Computed values

We ran DFT (r2SCAN) on YScB4 (P6/mmm, #191) and found that its C11 is 434 GPa, its C12 is 40.4 GPa, its C13 is 74.1 GPa, its C33 is 374 GPa and its C44 is 176 GPa.
We ran DFT (r2SCAN) on LaCuSb (P-6m2, #187) and found that its color coordinate L* is 68, its CIE 1976 a* coordinate is 8, its color parameter b* is -1 and its CIELAB chroma C* is 8.
When alpha-B6O is calculated with DFT (r2SCAN), the EFG V_zz (O) is -14.5 ×10²¹ V/m², the (V_xx − V_yy)/V_zz at the O site is 0.00, the size of the O NMR quadrupolar coupling C_Q is 9.00 MHz and the highest nuclear quadrupole resonance frequency of oxygen is 2.70 MHz.
When Ag4Zn3Al (P4/mmm, #123) is calculated with DFT (r2SCAN), the Ag 4d PDOS at E_F (states/eV/Ag atom) is 0.035, the Zn 3d PDOS at E_F (states/eV/Zn atom) is 0.004 and the Al 3p PDOS at E_F (states/eV/Al atom) is 0.27.
When La2PtGe2 (C2/m, #12) is calculated with DFT (r2SCAN) (remark: metallic, and in good metals electrons carry most of the heat), the bulk/shear modulus ratio is 2.05, the compressional wave velocity is 3.92 km s⁻¹, the shear wave velocity is 2.13 km s⁻¹, the average elastic wave velocity v_m is 2.38 km s⁻¹, the T_D is 243 K and the theoretical minimum κ_L is 0.54 W/m-K.
When MgTaPd2 (P4/mmm) is calculated with DFT (r2SCAN), the maximum ρλ over the transport axes is 12.2 ×10⁻¹⁶ Ω m².
We ran r2SCAN+rVV10 on RbPuH2Cl8 (P-1, #2) and found that its hole DOS effective mass is 3.8 m_0, its effective DOS N_v (T = 300 K) is 1.9e+20 cm^-3, its energy separation to the next valence band of the same spin is 0.06 eV and its absolute VBM↑–VBM↓ separation is 0.21 eV.
When MgZnTe2 (Cm) is calculated with r2SCAN + SOC, the valence-band spin splitting Δ_v is 0.00 meV, the spin-splitting parameter α of the valence band is 0.12 eV Å, the conduction-band spin splitting Δ_c is 0.00 meV and the spin-splitting coefficient α_CB is 0.10 eV Å.
We ran DFT (r2SCAN) on ordered ScPtIn0.5Ga1.5 (Cm, #8) and found that its color coordinate L* is 77, its CIE 1976 a* coordinate is 0.00, its color parameter b* is 3 and its CIELAB chroma C* is 3.
When Pr2Ta3O8Se2 (Pnnm, #58) is calculated with DFT (r2SCAN), the mean Bader atomic volume of praseodymium is 17.0 Å³, the mean Bader atomic volume of tantalum is 10.6 Å³, the mean Bader atomic volume of oxygen is 13.0 Å³ and the mean Bader atomic volume of selenium is 28.2 Å³.
We ran DFT (r2SCAN) on Sc3TiAs4 (Cmmm) and found that its volume-specific absorption cross-section σ_abs/V of a small sphere in H₂O (400–700 nm) is 13 μm²/μm³ and its volume-specific absorption cross-section σ_abs/V of a small sphere in H₂O (700–1350 nm) is 6.6 μm²/μm³.
When Sc4Pt3Sn (R-3m, #166) is calculated with DFT (r2SCAN), the unscreened Drude plasma energy is 4.01 eV, the smallest eigenvalue of the unscreened plasma frequency tensor is 3.36 eV, the lowest bulk plasmon energy is 12.92 eV, the plasmonic figure of merit −ε′/ε″ at 633 nm is 0.25, the solar absorptance of an opaque sample is 42 % and the T_vis of a 10 nm film is 42 %.
When CsPd2Cl8 (P2/m, #10) is calculated with r2SCAN+rVV10, the absorptive part of the interband relative permittivity at 0.5 eV is 2.1, the absorptive part of the interband relative permittivity at 0.75 eV is 1.6, the absorptive part of the interband relative permittivity at 1 eV is 1.4, the absorptive part of the interband relative permittivity at 1.25 eV is 1.7, the absorptive part of the interband relative permittivity at 1.5 eV is 2.3 and the absorptive part of the interband relative permittivity at 2 eV is 4.4.
When Tl2AgAsCl6 (I4/m, #87) is calculated with hybrid DFT (HSE06), the calculated band gap E_g is 2.37 eV.
We ran r2SCAN+rVV10 on ordered K0.5Li0.5CuCl2 (I222, #23) and found that its linear pressure coefficient of E_g is -127 meV/GPa, its calculated slope of E_g versus the natural logarithm of volume is 2.19 eV, its calculated direct band gap deformation potential ∂E_g,dir/∂ln V is 0.60 eV and its bulk modulus is 17.3 GPa.
When Co3Te4 (C2/m, #12) is calculated with DFT (r2SCAN), the Co–Te nearest-neighbor distance is 2.54 angstrom.